Within LAK on r²SCAN geometries, an O atom (bonded to 3 Ga; 2.98 Å from the defect) at an O vacancy (charge +2; the missing O was bonded to 2 Ga; nearest metals Ga at 2.7 Å, Ga at 2.7 Å, Ga at 2.9 Å, Ga at 2.9 Å and Ga at 3.4 Å) in a-In-Ga-O (cation ratio In:Ga = 1:5) (remark: such values missed their lab check; a learned potential made the glass; includes a lasting rearrangement of the glass) is found to have a C_Q (e²qQ/h) of ¹⁷O of 5.29 MHz.
An O atom (bonded to 1 Ga and 2 Zn; 2.99 Å from the defect) at an O vacancy holding one H (charge +1; as H on metal; the missing O was bonded to 3 Ga; nearest metals Ga at 1.8 Å, Ga at 1.9 Å, Ga at 2.8 Å, Ga at 3.5 Å and Ga at 3.7 Å) in amorphous Ga-Zn oxide (Ga:Zn = 2:1) was studied in r²SCAN (remark: such values missed their lab check; a learned potential made the glass; includes a lasting rearrangement of the glass), where its C_Q (e²qQ/h) of ¹⁷O equals -4.25 MHz and its EFG asymmetry parameter η equals 0.76.
An O atom (bonded to 2 In and 1 Zn; 2.53 Å from the defect) at an O vacancy holding two H (charge +2; as one H on metal and a hydroxyl; the missing O was bonded to 3 In; nearest metals In at 2.1 Å, In at 2.1 Å, In at 2.2 Å, In at 3.0 Å and In at 3.5 Å) in amorphous In-Ga-Zn-O (In:Ga:Zn = 4:1:1) was studied in r²SCAN (remark: such values missed their lab check; a learned potential made the glass; the structure isn't a minimum in HSE06), where its C_Q (e²qQ/h) of ¹⁷O equals 6.48 MHz and its EFG asymmetry parameter η equals 0.47.
An O atom (bonded to 3 In and 1 Ga at 1.96 to 2.25 Å) in amorphous In-Ga-Zn-O (In:Ga:Zn = 3:2:1) (no defects, quench #4) was studied in r²SCAN with semicore states (remark: such values missed their lab check; a learned potential made the glass), where its C_Q (e²qQ/h) of ¹⁷O equals 4.04 MHz.
An O atom (bonded to 2 In and 2 Zn; 2.78 Å from the defect) at interstitial H (charge -1; as H on metal; nearest metals Zn at 1.6 Å, In at 1.9 Å, Zn at 2.2 Å, In at 3.2 Å and In at 3.2 Å) in a-In-Zn-O (cation ratio In:Zn = 1:1) was studied in HSE06 on r²SCAN geometries (remark: such values missed their lab check; a learned potential made the glass; usually not the lowest form at this charge; the sign means little, as η is near 1), where its C_Q (e²qQ/h) of ¹⁷O equals -1.35 MHz.
Within LAK on r²SCAN geometries, an O atom (bonded to 3 In and 1 Zn; 2.91 Å from the defect) at an O vacancy (charge +2; the missing O was bonded to 3 In; nearest metals In at 2.3 Å, In at 2.5 Å, In at 3.0 Å, In at 3.6 Å and In at 3.7 Å) in a-In-Zn-O (cation ratio In:Zn = 5:1) (remark: such values missed their lab check; a learned potential made the glass; includes a lasting rearrangement of the glass; the sign means little, as η is near 1) is found to have a C_Q (e²qQ/h) of ¹⁷O of 1.89 MHz.
An O atom (bonded to 4 Zn; 3.35 Å from the defect) at an O vacancy (charge 0; the missing O was bonded to 1 In and 2 Zn; nearest metals Zn at 1.6 Å, Zn at 1.6 Å, In at 1.9 Å, Zn at 3.3 Å and Zn at 3.4 Å) in a-In-Zn-O (cation ratio In:Zn = 1:2) was studied in r²SCAN (remark: such values missed their lab check; a learned potential made the glass), where its C_Q (e²qQ/h) of ¹⁷O equals 4.22 MHz and its EFG asymmetry parameter η equals 0.63.
An O atom (bonded to 1 In and 2 Ga; 3.05 Å from the defect) at interstitial H (charge -1; as H on metal; nearest metals In at 1.8 Å, In at 3.0 Å, Ga at 3.1 Å, Ga at 3.2 Å and Ga at 3.2 Å) in amorphous In-Ga-Zn-O (In:Ga:Zn = 1:4:1) was studied in LAK on r²SCAN geometries (remark: such values missed their lab check; a learned potential made the glass; usually not the lowest form at this charge; includes a lasting rearrangement of the glass), where its C_Q (e²qQ/h) of ¹⁷O equals 3.69 MHz.
Within LAK on r²SCAN geometries, an O atom (bonded to 3 Ga; 2.96 Å from the defect) at an O vacancy holding one H (charge +1; as H on metal; the missing O was bonded to 3 Ga; nearest metals Ga at 1.7 Å, Ga at 1.9 Å, Ga at 2.3 Å, Ga at 3.0 Å and Ga at 3.7 Å) in amorphous Ga₂O₃ (remark: such values missed their lab check; a learned potential made the glass) is found to have a C_Q (e²qQ/h) of ¹⁷O of 5.96 MHz.
An O atom (bonded to 1 Ga and 3 Zn at 1.86 to 2.08 Å) in a-Ga-Zn-O (cation ratio Ga:Zn = 1:1) (no defects, quench #6) was studied in LAK on r²SCAN geometries (remark: such values missed their lab check; a learned potential made the glass), where its C_Q (e²qQ/h) of ¹⁷O equals -2.02 MHz.
Within HSE06 on r²SCAN geometries, an O atom (bonded to 2 In and 1 Ga; 3.76 Å from the defect) at interstitial H (charge -1; as H on metal; nearest metals Ga at 1.8 Å, In at 1.9 Å, In at 3.0 Å, In at 3.6 Å and In at 3.7 Å) in a-In-Ga-O (cation ratio In:Ga = 1:1) (remark: such values missed their lab check; a learned potential made the glass; usually not the lowest form at this charge; includes a lasting rearrangement of the glass) is found to have a C_Q (e²qQ/h) of ¹⁷O of -3.68 MHz.
Within LAK on r²SCAN geometries, an O atom (bonded to 3 In and 1 Zn; 3.06 Å from the defect) at an O vacancy holding one H (charge +1; as H on metal; the missing O was bonded to 2 In and 1 Zn; nearest metals In at 2.0 Å, Zn at 2.1 Å, In at 2.1 Å, Zn at 2.9 Å and Ga at 3.6 Å) in amorphous In-Ga-Zn-O (In:Ga:Zn = 2:1:2) (remark: such values missed their lab check; a learned potential made the glass) is found to have a C_Q (e²qQ/h) of ¹⁷O of -1.42 MHz.